Simulation summary

Nd3CoNi2Ga3 (P-6) by DFT (PBE) → crystal density 7.87 g cm⁻³, E_hull (compound itself excluded from the hull) 27 meV per atom, density of states at the Fermi energy 0.72 per eV per atom